an undercoordinated Si atom with one dangling bond and one bond each to Ge, O and Si in the vicinity of the interface of SiO2 with strained Si0.5Ge0.5(001) lattice-matched to Si (0.7 Å into the Si0.5Ge0.5 from interface 2, total charge 0, reaction: Si• + HF → Si-F + H) was studied in r2SCAN+rVV10 (remark: one path at one site in one model; the released atom ends up bonded, not free; an end point may not be fully relaxed; the path dips below its end; not checked against measurements), where its energy of the final state relative to the neutral dangling bond alone and HF in the gas equals -0.91 eV.